Computed values

harmonic transition-state theory on r2SCAN+rVV10//rev-vdW-DF2 gives the reaction SiH4* → SiH3* + H* on Si-terminated Mo3Si(110) precovered with 3.0 CO per nm² (in-plane cell area 1.35 nm²) (remark: the same calculation in rev-vdW-DF2 missed its lab check on clean surfaces' barriers) a lg(k_fwd/s⁻¹) at 200 °C of 11.4, a lg(k_fwd/s⁻¹) at 300 °C of 11.8, a lg(k_fwd/s⁻¹) at 400 °C of 12.0, a log10 of the reverse rate constant in s⁻¹ at 300 °C, per site at unit coverages of 11.8 and a log10 of the unblocked reaction probability per gas-surface encounter at 300 °C (no blocking by the layer) of 0.0.